Calculated properties

PET-OMat-S (machine-learned potential) run on MoP₂ (Cmc2₁), Br_{P} defect (4-fold site), 1/24 substitution finished: substitution energy = 2.2 eV
vdW-DF-C09 run on Zr₂AgSe₄ (I4₁/amd), Li_{Ag} defect, 1/4 substitution (remark: doubtful: it includes the strain energy of another functional's geometry) finished: substitution energy = -2.2 eV
r2SCAN meta-GGA run on hexagonal PdTe, Se_{Pd} defect, 1/16 substitution finished: substitution energy = 1.8 eV
optB86b-vdW run on Mg₂CdSe₃ (Cc), I_{Se} defect (site 2 of 3), 1/18 substitution (remark: doubtful: it includes the strain energy of another functional's geometry) finished: substitution energy = 1.3 eV
HSE06 hybrid DFT run on Mg3Au2Ag2 (C2/m), In substituting for Mg (next to 2 Ag, 6 Au and 6 Mg), 1 in 12 finished: substitution energy = 0.5 eV
r2SCAN+D3(BJ) run on PdTe₄ (Pmna), Se_{Te} defect (4-fold site), 1/32 substitution finished: substitution energy = 0.1 eV
r2SCAN meta-GGA run on Na₃GaI₄ (I4/mmm), Si_{Ga} defect, 1/4 substitution finished: substitution energy = 2.9 eV
HSE06 hybrid DFT run on Co₃Ni (P6₃/mmc), W_{Ni} defect, 1/6 substitution (remark: doubtful: it includes the strain energy of another functional's geometry) finished: substitution energy = 1.9 eV
DFT (PBEsol) run on La₁₀Ge₃As₃ (P-62m), Ga_{Ge} defect, 1/6 substitution finished: substitution energy = 0.9 eV
MACE-MPA-0 (machine-learned potential) run on L21 TiCo₂Al, Mo_{Co} defect, 1/16 substitution finished: substitution energy = 1.7 eV
N12 run on ordered ZnS₀.₆₂₅Se₀.₃₇₅ (Pmm2), As_{Se} defect (site 2 of 2), 1/6 substitution (remark: doubtful: it includes the strain energy of another functional's geometry) finished: substitution energy = 2.1 eV
MS-B86bl run on hexagonal HgO, Ge_{Hg} defect, 1/12 substitution (remark: doubtful: it includes the strain energy of another functional's geometry) finished: substitution energy = -1.8 eV
PET-OMat-S (machine-learned potential) run on SrMg₆Ag₂ (P4/mmm), Y_{Sr} defect, 1/4 substitution finished: substitution energy = 0.2 eV
DFT-LDA run on Bi2Te3-type In₂Te₃, Ga_{In} defect, 1/14 substitution (remark: doubtful: it includes the strain energy of another functional's geometry) finished: substitution energy = 0.3 eV
r2SCAN meta-GGA run on LaRuPdSi₂ (I-4m2), Ba_{La} defect, 1/9 substitution finished: substitution energy = 1.6 eV
rev-vdW-DF2 run on TaMoSi2C4 (P3m1), Sc substituting for Mo, 1 in 4 (remark: doubtful: it includes the strain energy of another functional's geometry) finished: substitution energy = -1.2 eV
SevenNet-0 (machine-learned potential) run on Sc2O2ClBr, Se substituting for Br in a sheet, 1 in 4 finished: substitution energy = 1.9 eV
revTPSS run on MgO₂ (Pa-3), Zr_{Mg} defect, 1/8 substitution (remark: doubtful: it includes the strain energy of another functional's geometry) finished: substitution energy = -2.2 eV
optB88-vdW run on HfZr7N8 (C2/m), Se substituting for N (site 4 of 4), 1 in 24 (remark: doubtful: it includes the strain energy of another functional's geometry) finished: substitution energy = 4.4 eV
HSE06 hybrid DFT run on NaAg₂Cl₃ (I4/mmm), I_{Cl} defect (next to 5 Ag and 1 Na), 1/15 substitution finished: substitution energy = 0.6 eV
r2SCAN meta-GGA run on Mg₂RhGa (P6₃/mmc), Pb_{Ga} defect, 1/8 substitution (remark: doubtful) finished: substitution energy = 1.0 eV
HSE06 hybrid DFT run on InSb-IV (Cmcm), Hf_{In} defect (site 1 of 2), 1/12 substitution finished: substitution energy = -0.1 eV
SevenNet-l3i5 (machine-learned potential) run on YMnCrSi₂ (I-4m2), Cu_{Mn} defect, 1/5 substitution finished: substitution energy = 0.4 eV
PET-OMat-S (machine-learned potential) run on Ti₃WGe₄Si₄ (P2), Ta_{Ti} defect (next to 6 Ge, 4 Si, 2 Ti and 2 W), 1/6 substitution finished: substitution energy = 0.5 eV
PET-OMat-S+D3(BJ) (machine-learned potential) run on ordered Rb₁.₅K₀.₅ZnSn (Pm), Cs_{Rb} defect (site 3 of 3), 1/12 substitution finished: substitution energy = 0.0 eV
HSE06 hybrid DFT run on RbBS₃ (P2₁/c), Cs_{Rb} defect, 1/8 substitution finished: substitution energy = -0.1 eV
HSE06 hybrid DFT run on Ni4AgIn (F-43m), Au substituting for Ag, 1 in 4 (remark: not the ground state; doubtful) finished: substitution energy = -0.2 eV
r2SCAN+rVV10 run on cubic PdSe₂, Cr_{Pd} defect, 1/8 substitution finished: substitution energy = -0.7 eV
DFT (PBEsol) run on NiAs-type AlP (P63/mmc), S substituting for P, 1 in 24 finished: substitution energy = -1.2 eV
HSE06 hybrid DFT run on RaIn2P2 (P63/mmc), Cd substituting for In, 1 in 12 (remark: doubtful: it includes the strain energy of another functional's geometry) finished: substitution energy = 0.9 eV
DFT (PBEsol) run on chalcopyrite CuInS2 (I-42d), Ca substituting for Cu, 1 in 8 finished: substitution energy = -1.7 eV
DFT (PBEsol) run on low-pressure Mg₃BN₃, Cr_{Mg} defect (4-fold site), 1/18 substitution finished: substitution energy = 2.8 eV